Q: What does r2SCAN give for ZrRuTe4 (P21/m)?
A: The calculated bandgap energy is 0.00 eV.

Q: What does G₀W₀@r²SCAN (with r²SCAN's spin-orbit coupling added) give for KBaHgS2F (#59)?
A: The calculated spin-orbit-corrected G0W0 minimum direct gap is 2.61 eV and the calculated difference between the direct and fundamental band gaps (G0W0+SOC) is 0.00 eV.

Q: What does r²SCAN+U give for ZnNiMnO4 (#74)?
A: The calculated bandgap energy is 0.47 eV.

Task: estimate the r2SCAN result for Ba3ScPt2Zn2O3 (P4/nmm).
Answer: E_surf for the lowest-energy termination of the most easily formed face 0.18 J/m2 and WF of the most easily formed facet in its most stable termination 2.23 eV

Task: estimate the HSE06 result for NiHfW3O12 (#198).
Answer: ΔEf -2.33 eV/atom

Task: estimate the r²SCAN+rVV10 result for RbGe4BSe10 (#82).
Answer: magnetic moment 0.00 μ_B/atom

Task: estimate the r²SCAN+U result for GeV2MoO10 (#4).
Answer: V/N 14.6 Å³/atom

Task: estimate the RPBE result for the (111) surface of NiZnSb (F-43m).
Answer: H adsorption energy (RPBE) -0.17 eV

Q: What does r2SCAN give for Ba3Sr3CuSb2 (10-10) (#189)?
A: The surface formation energy is 0.44 J/m2.

Q: What does HSE06 give for Ba2PtZrO6 (Fm-3m)?
A: The calculated Eg^dir is 3.36 eV and the calculated band gap with SOC is 3.24 eV.

Q: What does r²SCAN+rVV10 give for GaAlAs2 (Pna21)?
A: The V/N is 22.6 Å³/atom.

Task: estimate the r2SCAN result for KCa6O6(O2) (#14).
Answer: density 3.21 g/cc, energy above the convex hull of competing phases 56 meV atom⁻¹, crystal binding energy relative to isolated atoms 5.11 eV/atom and total DOS at the Fermi energy 0.09 per eV per atom